Task: estimate the r²SCAN result for Al-site Ga in tetragonal V2Ir3Al (space group P4/mmm) (1 in every 4 substituted).
Answer: a 2.798 Å, cell parameter along the c axis 10.44 Å, mean distance between the dopant and its 12 nearest neighbours 2.670 Å and relative change in volume per atom 0.230 %

Task: estimate the HSE06+D3(BJ) result for Ta substituting for Zr in Hf3ZrS7Te (space group P3m1) (1 in 4).
Answer: substitution energy 1.92 eV

Q: What does HSE give for La-site Y (12-fold site) in rhombohedral La4O (space group R-3m) (1 in every 28 substituted)?
A: The mean density of states in a window of roughly ±0.4 eV centred on E_F is 0.890 states/eV per atom.

Q: What does GGA-PBEsol give for monoclinic La3PdPtGe2 (space group C2/c)?
A: The V/N is 24.5 Å³ per atom.

Q: What does HISS give for triclinic Co5Ni7B4 (space group P1) (remark: doubtful: it includes the strain energy of another functional's geometry)?
A: The excess enthalpy over a mechanical mixture of I-42m Ni3B and I-42m Co3B is -86.32 meV atom⁻¹.

Task: estimate the rVV10 result for neutral antisite S on the Te sublattice in monoclinic Pt2S2SeTe (space group P2/m) (24 atoms per supercell).
Answer: mean density of states in a window of roughly ±0.4 eV centred on E_F 0.240 states/eV per atom

Task: estimate the LAK result for a neutral missing Al atom in tetragonal Sc3In2Al (space group P4/mmm) (24 atoms per supercell).
Answer: mean density of states in a window of roughly ±0.4 eV centred on E_F 0.748 states/eV per atom

Q: What does r²SCAN give for neutral antisite Rh on the In sublattice in orthorhombic RhPt5In2 (space group Pbam) (32-atom cell, μ_i = μ_i(pure element))?
A: The formation energy E_f is 1.79 eV.